Simulation summary

La3Zn2Ga in P4/mmm, +0.75% biaxial strain in the (100) plane
functional: r2SCAN+SOC
V/N: 27 Å³/atom

Mg2LaAg in F-43m
functional: DFT-PBEsol
V/N: 24 Å³/atom